RbSrNpCl₆ in P-31c by r²SCAN+U → shortest Np–Cl bond length 2.77 Å, shortest Sr–Cl bond length 2.90 Å, shortest Rb–Cl bond length 3.32 Å
Ag₂Cd(CO₃)₂ in R-3 by r²SCAN → shortest C–O bond length 1.29 Å, shortest Cd–O bond length 2.29 Å, shortest Ag–O bond length 2.38 Å
Y3NiN in Cmcm by r²SCAN → shortest Y–N bond length 2.44 Å, shortest Y–Ni bond length 2.78 Å
LiC₃O₃N₃H₃Cl in R3m by r²SCAN+rVV10 → shortest N–H bond length 1.03 Å, shortest C–O bond length 1.22 Å, shortest Li–O bond length 1.91 Å, shortest H–Cl bond length 2.08 Å
CaLaGa in P63/mmc by r²SCAN → shortest La–Ga bond length 3.10 Å, distance between nearest calcium atoms 3.47 Å
NaAg₂OsCl₈ in P2/m by r²SCAN+rVV10 → shortest Os–Cl bond length 2.32 Å, shortest Ag–Cl bond length 2.53 Å, shortest Na–Cl bond length 2.69 Å
Th₄P₃S in R-3m by r²SCAN → shortest Th–P bond length 2.89 Å, shortest Th–S bond length 2.92 Å
Tl2SnVF6 in Pmmn by r²SCAN+U → shortest V–F bond length 2.04 Å, shortest Sn–F bond length 2.09 Å, shortest Tl–F bond length 2.57 Å
YbThSi₂O₇ in C2 by r²SCAN → shortest Si–O bond length 1.62 Å, shortest Th–O bond length 2.31 Å, shortest Yb–O bond length 2.33 Å
TiTaNb₁₄ in Cmmm by r²SCAN → distance between nearest niobium atoms 2.82 Å, shortest Ta–Nb bond length 2.86 Å, shortest Ti–Nb bond length 2.86 Å
CdSb₂S₄ in C2/m by r²SCAN+rVV10 → shortest Sb–S bond length 2.49 Å, shortest Cd–S bond length 2.68 Å
C₁₀H₁₄Cl₃NO₅ in P2₁ by r²SCAN+rVV10 → shortest H–O bond length 0.98 Å, shortest H–N bond length 1.01 Å, shortest C–H bond length 1.09 Å, shortest C–O bond length 1.22 Å, distance between nearest carbon atoms 1.34 Å, shortest C–Cl bond length 1.77 Å
V12CoAl3 in Pmmm by r²SCAN → distance between nearest vanadium atoms 2.18 Å, shortest V–Co bond length 2.57 Å, shortest V–Al bond length 2.62 Å
Pb₂TeI₂ in P-3m1 by r²SCAN+rVV10 → shortest Pb–I bond length 3.24 Å, shortest Pb–Te bond length 3.25 Å
Sc₅NpN₆ in C2/m by r²SCAN → shortest Sc–N bond length 2.23 Å, shortest Np–N bond length 2.31 Å
C₇H₅N in Pc by r²SCAN+rVV10 → shortest C–H bond length 1.08 Å, distance between nearest carbon atoms 1.21 Å, shortest C–N bond length 1.33 Å